Simulation summary

Task: estimate the DFT-PBE result for NbMo [No. 65].
Answer: lowest optical phonon frequency at Γ (imaginary shown as negative) 190.1 1/cm

Q: What does LAK give for Sn2Te3S [No. 8] (-3% biaxial strain in the (010) plane)?
A: The calculated E_g is 0.0 eV.

Q: What does DFT-PBEsol give for magnesium stannide [No. 194] (on the lattice of Ti2Sn)?
A: The Drude plasma energy ħω_p averaged over directions is 5.771 eV, the free-carrier plasma energy in the c direction is 5.929 eV, the product of resistivity and electron mean free path, averaged over directions is 15.24 10⁻¹⁶ Ω m², the bulk resistivity × MFP, basal plane is 15.95 10⁻¹⁶ Ω m² and the ρλ along the c-axis is 14.00 10⁻¹⁶ Ω m².

Q: What does DFT (r2SCAN) give for Co3AlF12 [No. 229]?
A: The magnetization M is 0.8 Bohr magnetons per atom.